First-principles data

| compound | symmetry | functional | remark | result |
|---|---|---|---|---|
| Al2PtRh | Pmmm, no. 47 | r²SCAN+SOC | - | average volume per atom 13.8 Å³ per atom |
| CuHfNi | I4mm, no. 107 | HSE06 | without LO-TO splitting | highest Γ-point phonon frequency 217 1/cm |